Simulation summary

Crystal; Symmetry; Theory; Main EELS peak energy (TDDFT) [eV]
AlB₂C; R3̄m, rhombohedral; time-dependent LDA; 23.0
AlMo₂Si₃; C2, monoclinic; time-dependent LDA; 20.9
Ba₃GeO; R3̄c, rhombohedral; time-dependent r²SCAN; 26.0
MnMgCs₂Cl₆; Fm3̄m, cubic; time-dependent LDA; 21.6
Cr₂VC₂; Cmcm, orthorhombic; time-dependent r²SCAN; 25.7
MoAlB4; P6/mmm; time-dependent LDA; 24.3
AcB3S6; R3; time-dependent LDA; 24.1
Na3SrAu; P4mm; time-dependent LDA; 6
CoBa₂S₃; Pnma, orthorhombic; time-dependent r²SCAN; 24.4
IrMo₆Si; Pm3̄, cubic; time-dependent LDA; 24.8
AlLi₂BS₄; I4̄, tetragonal; time-dependent r²SCAN; 19.3
LiRbS; Pnma, orthorhombic; time-dependent r²SCAN; 21.6
elpasolite LaLiCs₂Cl₆; Fm3̄m, cubic; time-dependent LDA; 22.8
NiCN₂; P6₃/mmc, hexagonal; time-dependent LDA; 23.9
Mo₂CH; P6₃/mmc, hexagonal; time-dependent LDA; 26.3
AlB2; P6/mmm; time-dependent LDA; 22.5
PtB2; R-3m; time-dependent LDA; 24.6
beta-Ta₂N; -; time-dependent LDA; 23.6
Fr₂SiCl₆; Fm3̄m, cubic; time-dependent LDA; 21.7
CsAlO2; Fd-3m; time-dependent r²SCAN; 23.7
AlBe₂Re₃; P4/mmm, tetragonal; time-dependent LDA; 23.8
RaBeBr4; I41/a; time-dependent LDA; 21.1
Mo3C2; Pmn21; time-dependent LDA; 26.2
CoSCl₆; R3̄, rhombohedral; time-dependent r²SCAN; 24.2